DFT results

With DFT-r2SCAN, we obtain for Ti<sub>3</sub>FePd<sub>2</sub>Al<sub>3</sub> in No. 189 a quadrupole coupling size (Al) of 2.39 MHz and a highest NQR line (Al) of 0.718 MHz.
Calculations on Hf<sub>3</sub>Ni<sub>2</sub>RhAl<sub>3</sub> in No. 189 with DFT-r2SCAN yield a quadrupole coupling size (Ni) of 19.5 MHz, a highest NQR line (Ni) of 9.76 MHz, a field gradient Vzz (Rh) of 6.14 ×10²¹ V/m², a field gradient's asymmetry (Rh) of 0.00, a field gradient Vzz (Al) of 0.32 ×10²¹ V/m² and a field gradient's asymmetry (Al) of 0.37.
With DFT-r2SCAN, we obtain for HfTi<sub>2</sub>As in No. 63 a quadrupole coupling size (Ti) of 11.0 MHz, a highest NQR line (Ti) of 2.28 MHz, a field gradient Vzz (As) of 2.40 ×10²¹ V/m², a field gradient's asymmetry (As) of 0.90, a quadrupole coupling size (As) of 18.1 MHz and a highest NQR line (As) of 10.2 MHz.
Calculations on TiTa6Ru2 in C2/m with DFT-r2SCAN yield a quadrupole coupling size (Ru) of 66.8 MHz and a highest NQR line (Ru) of 19.9 MHz.
Calculations on Ga<sub>2</sub>GeS<sub>4</sub> in No. 66 with DFT-r2SCAN yield a quadrupole coupling size (Ga) of 15.4 MHz and a highest NQR line (Ga) of 8.12 MHz.
Calculations on MgAuAl2 in Cmcm with DFT-r2SCAN yield a quadrupole coupling size (Al) of 1.12 MHz and a highest NQR line (Al) of 0.298 MHz.
Calculations on Ba<sub>2</sub>PdGe<sub>6</sub> in No. 164 with DFT-r2SCAN yield a quadrupole coupling size (Pd) of 148 MHz, a highest NQR line (Pd) of 44.5 MHz, a field gradient Vzz (Ge) of -8.36 ×10²¹ V/m², a field gradient's asymmetry (Ge) of 0.35, a quadrupole coupling size (Ge) of 39.6 MHz and a highest NQR line (Ge) of 6.54 MHz.
Calculations on MnCoZnGa in No. 121 with DFT-r2SCAN yield a quadrupole coupling size (Ga) of 3.30 MHz and a highest NQR line (Ga) of 1.74 MHz.